Calculations on an O vacancy near the interface of nitrided SiO2 on 4H-SiC(11-20) (4.6 Å into the amorphous SiO2 from interface 1, at a site bonded to 2 Si) with TASK (remark: one site in one model; the same calculation in HSE06 missed its lab check) yield an effective correlation energy U (charge +1) of -2.31 eV.
With B3LYP-D4/C-PCM, we obtain for the second transition state in the aqueous cleavage of the Si-H bond of SiH(OH)2-H by HF (3 further explicit waters, etchant at 1 mol/L, associative path; at this point: Si-H breaks and H transfer) a Si-H distance (bond to the leaving group) of 1.700 Å and a magnitude of the imaginary frequency of 939 cm-1.
Calculations on the etch step (*N)3Si(NH2) + HF(g) + HF(g) → (*N)2SiF(NH2) + *NH + HF(g) (HF breaking the Si-N back bond, with a second HF as the proton's relay) on amorphous Si3N4 with 4.3 NH2 and 4.3 NH per nm² (1.16 nm² cell, Si site starting with 1.73, 1.73, 1.79 and 1.79 Å bonds to N) with r2SCAN+rVV10 (remark: this method missed its lab check on barriers; a higher saddle may lie on the way; its edge-sharing tetrahedra may be unusually reactive; one patch of a glass that a learned potential made; one site of one small amorphous model; the saddle may be that of another motion; the surface is metastable, as it has a lower form) yield an activation barrier (from the adsorbed state) of 0.87 eV.
With optB88-vdW//rev-vdW-DF2, we obtain for CH3CH2CH2CH* → CH3CH2CH2C* + H* on Ir(100) (remark: not checked against measurements) a reaction energy (each species adsorbed separately) of -0.71 eV.
Calculations on a (001)-oriented polar orthorhombic Hf0.5Zr0.5O2 film (space group Pca2_1) between two short-circuited RuAl(110) electrodes (8 cation planes thick, ordered alloy, CsCl-type RuAl strained to fit the film, abrupt single-domain model, polarization counted from cubic fluorite, with 1/2 O removed for each outermost cation at its top interface) with PBEsol on r2SCAN+rVV10 geometries (remark: not checked against measurements) yield a difference between the polarities in the two interfaces' mean electron barrier (polarized up minus down) of 0.05 eV and an energy difference between the polarities (polarized up minus down) of 0.11 J/m².
With r2SCAN+rVV10, we obtain for initially pristine α-MoO3(010) with HCl adsorbed at 7.0 nm⁻² (1.29 nm² surface cell) (remark: a rebuilt layer, which a real surface needn't reach; the slab may be too thin) a mean Bader charge (added H bonded to 1 O) of 0.66 e and a mean H-O bond length (added H bonded to 1 O) of 1.004 Å.
With ωB97M-V/C-PCM//B3LYP-D4, we obtain for the aqueous cleavage of the Al-N bond of AlCl2(H2O)-NHAl(OH)2(H2O) (a cluster model of AlN) by HF2⁻ (3 further explicit waters, etchant at 1 mol/L, a path on which the metal first binds the new group) (remark: this method missed its lab check; includes the metal's uptake of water; the metal may hold too few waters; forms with a further bridge, which can be much lower, were left out) a Gibbs energy of the product complex relative to the separated reactants (25 °C) of -138.7 kJ/mol.
With r2SCAN with semicore states, we obtain for an O atom (bonded to 1 Ga and 3 Zn at 1.91 to 2.07 Å) in amorphous In-Ga-Zn-O (In:Ga:Zn = 1:3:6) (defect-free, melt-quenched sample 5) (remark: such values missed their lab check; a learned potential made the glass) a quadrupole coupling C_Q of ¹⁷O of -1.94 MHz.
Calculations on an O atom (bonded to 3 In and 1 Zn; 3.98 Å from the defect) at interstitial H (charge -1; as H on metal; nearest metals In at 1.9 Å, In at 2.2 Å, In at 2.7 Å, In at 2.8 Å and Ga at 2.9 Å) in amorphous In-Ga-Zn-O (In:Ga:Zn = 3:2:1) with r2SCAN meta-GGA (remark: such values missed their lab check; a learned potential made the glass; usually not the lowest form at this charge) yield a quadrupole coupling C_Q of ¹⁷O of 2.01 MHz and a field-gradient asymmetry η of 0.35.
With rev-vdW-DF2, we obtain for interstitial Nb inside the layer in free-standing monolayer 2H-WSe2 (remark: the same atoms are lower as another defect; such values missed their lab check) a transition level above valence band (+1/0) of 0.83 eV, a transition level below conduction band (+1/0) of 0.77 eV, a transition level relative to the vacuum level (+1/0) of -4.48 eV, a transition level above valence band (0/-1) of 1.37 eV, a transition level below conduction band (0/-1) of 0.23 eV and a transition level relative to the vacuum level (0/-1) of -3.95 eV.
Calculations on an O atom (bonded to 3 Ga and 1 Zn at 1.91 to 2.08 Å) in amorphous In-Ga-Zn oxide (In:Ga:Zn = 1:2:1) (defect-free, quenched sample 5) with r2SCAN with semicore states (remark: such values missed their lab check; a learned potential made the glass) yield a quadrupole coupling C_Q of ¹⁷O of -2.12 MHz.
Calculations on ruthenium at the titanium position in antiferrodistortive strontium titanium trioxide (total magnetic moment 1 μB for q = -1 and 0 μB for q = -2) with r2SCAN meta-GGA (remark: depends on the cell's size; may include a distortion of the host itself; this method missed its lab check) yield a transition level above valence band (-1/-2) of 1.92 eV and a transition level below conduction band (-1/-2) of 0.38 eV.
Calculations on the Ta_Hf/N_O co-doping pair at the 180° DW on (100) of polar orthorhombic HfO2, space group Pca21 (reversed-tetragonal wall with registered polar layers, Q = 0, defect parts at (0, 0, 0) and (0.25, -0.25, 0.25) in the non-polar parent's cell, O on a 3-fold site, one defect per 51 Å² of domain wall, DW motion with oxygen crossing the cation layer) with LDA on r2SCAN+rVV10 geometries (remark: not checked against measurements; the wall slides freely from some places) yield a highest overall climb for the wall to pass the defect (easier direction) of 0.317 eV and a highest overall climb for the wall to pass the defect (harder direction) of 0.341 eV.
Calculations on (Mg, Hf) co-doped layered hexagonal AlN with 16.7% Mg and 16.7% Hf on the cation sites, layers held flat (in-plane lattice fixed to that of wurtzite (0001) at -3% biaxial strain, one Al32Mg8Hf8N48 special quasirandom structure) with r2SCAN meta-GGA (remark: not checked against measurements) yield an energy relative to the wurtzite film of 488.2 meV per formula unit.
Calculations on V interstitial at the perfect 60° dislocation in elemental silicon (space group Fd-3m) (Burgers vector 1/2⟨110⟩, line along ⟨110⟩, glide plane (111), core structure: glide set, with a 5/7 ring and its core atoms paired along the line, one defect per 15.4 Å of line) with HSE06 on r2SCAN geometries (remark: the same calculation in r2SCAN missed its lab check) yield a binding energy to the dislocation (positive if they attract, Fermi level 0.23 eV above the valence band) of 0.31 eV and a binding energy to the dislocation (positive if they attract, Fermi level 0.73 eV above the valence band) of 0.32 eV.
With DFT-LDA, we obtain for ZrO2, tetragonal, S.G. P42/nmc, cation sites 6.25% Y and 3.12% Mo (stress-free, Zr29Y2MoO64 SQS supercell, one configuration) (remark: the same calculation in r2SCAN+rVV10 missed its lab check) a mean static permittivity (at fixed strain) of 35.5, a lowest principal static permittivity (at fixed strain) of 23.8, a middle principal static permittivity (at fixed strain) of 40.7 and a highest principal static permittivity (at fixed strain) of 42.0.
Calculations on the complex formed by carbon at the oxygen position and chlorine at the oxygen position in β-gallium sesquioxide (charge 0, spin 1/2, on the O site with 3 Ga at a mean 1.91 Å and the O site with 4 Ga at a mean 2.01 Å, about Cs symmetry, nucleus: Cl with 3 Ga at 2.21 to 2.49 Å, part of the defect, 2.92 Å from the atom with the most spin) with r2SCAN on HSE06 geometries (remark: this charge is never the stable one; the isotropic part lacks core polarization; in a test radical the isotropic part was over 25% off the all-electron value) yield an isotropic ³⁵Cl hyperfine coupling a of 1.20 MHz and an axial ³⁵Cl hyperfine coupling b (A∥ = a + 2b) of 2.49 MHz.
With r2SCAN with a full core hole, we obtain for an O atom (neighbours Ga at 1.89 Å (which has 5 O), Zn at 1.96 Å (4 O), Zn at 2.02 Å (4 O)) in amorphous In-Ga-Zn-O (In:Ga:Zn = 2:1:3) (pristine, quenched model 1, 1 eV broadening, energies calibrated against the measured ZnO peak) (remark: not checked against measurements; a learned potential made the glass) a peak cross-section of the O K-edge absorption (1st of 2 peaks) of 1.24 Mb and a peak cross-section of the O K-edge absorption (2nd of 2 peaks) of 0.41 Mb.
With r2SCAN+rVV10, we obtain for polar orthorhombic (Pca21) ZrO2 with La on 6.25% of the cation sites and Nb on 6.25% of the cation sites ((001) film at +2% biaxial strain, one quasi-random Zr28La2Nb2O64 cell, uniform polarization reversal with the polar and spacer layers swapping roles) (remark: this method missed its lab check; the path passes a structure below both polar states; real films switch at far lower fields) an intrinsic coercive field from the path's steepest slope (forward) of 14.0 MV/cm and an intrinsic coercive field from the path's steepest slope (backward) of 17.6 MV/cm.
With r2SCAN on r2SCAN+rVV10 geometries, we obtain for a C atom (in C2H6Ga; bonded to 3 H and Ga) of reacted GaMe3 (split into C2H6Ga (on Al and F) and CH3 (on Al)) on F/AlN(0001) at θ = 0.75 F per surface Al (surface concentration Γ = 1.00 nm⁻²) (remark: the slab has an unscreened polarization field; other products may be lower) a Bader charge of C (ground state) of -0.42 e, a Bader charge of C (with the core hole, counting its charge) of -1.23 e and an adsorbate's gain of Bader electrons with the core hole (which overstates the charge transfer) of 0.13.
Calculations on the etch step *WCl2 + *Cl → WCl3(g) (the W is an adatom, and takes Cl from the terrace) on Cl-covered W(110) (0.9 Cl atoms per nm² on the terrace) (1.13 nm² surface cell) with r2SCAN+rVV10 (remark: the open-shell product is less sure) yield a zero-point correction to the reaction energy (to the separated products) of -0.04 eV.
Calculations on Al(CH3CH(CH2)CH3)2* + ZrBr4* → Al(CH3CH(CH2)CH3)2Br* + ZrBr3* at the Al-terminated D0_23-type ZrAl3(110) surface with harmonic transition-state theory on rev-vdW-DF2 (remark: this method missed its lab check on barriers; further bonds break past the saddle) yield a log10 of the forward rate constant in s⁻¹ (200 °C, per site at unit coverages) of 5.3, a log10 of the forward rate constant in s⁻¹ (300 °C, per site at unit coverages) of 6.7, a log10 of the forward rate constant in s⁻¹ (400 °C, per site at unit coverages) of 7.7 and a log10 of the backward rate constant in s⁻¹ (300 °C, per site at unit coverages) of 10.7.
With transition-state theory on RPBE//r2SCAN+rVV10, we obtain for the reaction O-Hf(C5H5)(NMe2)2* + H2O → O-Hf(C5H5)(NMe2)(OH)* + HNMe2 (co-reactant's ligand exchange; following O-H* + HfCp(NMe2)3 → O-Hf(C5H5)(NMe2)2* + HNMe2; the grafted Hf is bonded to two O of the surface) on amorphous InGaZnO4 with 6.9 OH per nm² (1.16 nm² cell) (remark: r2SCAN+rVV10 missed its lab check on barriers; a higher saddle may lie on the way; a lower path may exist; one patch of a glass that a learned potential made; the saddle may be that of another motion) a log10 of the rate of crossing the barrier in s⁻¹ (from the gas at 1 Torr, per free site, 100 °C) of 0.9, a log10 of the rate of crossing the barrier in s⁻¹ (from the gas at 1 Torr, per free site, 200 °C) of 1.4, a log10 of the rate of crossing the barrier in s⁻¹ (from the gas at 1 Torr, per free site, 300 °C) of 1.7, a log10 of the rate of crossing the barrier in s⁻¹ (from the gas at 1 Torr, per free site, 400 °C) of 1.9, a log10 of the rate constant of crossing the barrier in s⁻¹ (from the adsorbed state, 100 °C) of 9.1 and a log10 of the rate constant of crossing the barrier in s⁻¹ (from the adsorbed state, 200 °C) of 10.1.
With PBEsol ΔSCF on HSE06 geometries, we obtain for a Si atom (bonded to 4 O at 1.57 to 1.68 Å; 2.8 Å from the defect's centre; 1.0 Å into the amorphous SiO2 from the interface) at an O vacancy with added F (charge +1; 0.4 Å into the orthorhombic Hf0.5Zr0.5O2 from the interface) in a stack of orthorhombic-phase (100) Hf0.5Zr0.5O2 on top of a-SiO2 (remark: atoms' shifts narrowly missed their lab check; one small model of the interface; the alloy is an ordered stand-in; the frozen core made Si's shifts 12% too large in test molecules) a core-level Si 2p binding-energy shift (relative to the same atom without the defect) of 0.51 eV, an initial-state part of the Si 2p shift (relative to the same atom without the defect) of 0.41 eV and a final-state (screening) part of the Si 2p shift (relative to the same atom without the defect) of 0.10 eV.